Simulation summary

monoclinic Ti₇P₄ (#12) by r2SCAN -> density of states at the Fermi energy 0.64 per eV per atom
tetragonal La₅Cu₄Ag (#123) by r2SCAN -> density of states at the Fermi energy 0.75 per eV per atom
Nb3VW4 (P4/mmm) by r2SCAN -> density of states at the Fermi energy 0.65 per eV per atom
Sc2Pt4SnSi (Amm2) by r2SCAN -> density of states at the Fermi energy 0.26 per eV per atom
orthorhombic SrAg₂Zn (#62) by r2SCAN -> density of states at the Fermi energy 0.45 per eV per atom
orthorhombic Ca₂NiSi (#38) by r2SCAN -> density of states at the Fermi energy 0.39 per eV per atom
Sc6AgC3 (P21/m) by r2SCAN -> density of states at the Fermi energy 0.63 per eV per atom
tetragonal Pd₅Pt₄Ge₄ (#87) by r2SCAN -> density of states at the Fermi energy 0.27 per eV per atom